Calculated properties

Si-site Sb at the junction of amorphous Ti0.50Si0.50 with Si (sample no. 10, layer 1, site no. 2, local environment: 2 Ti, 2 Si) was studied in a tunnelling model on r2SCAN (VASP, relaxed), where its log₁₀(ρc in Ω·cm²) equals -9.39.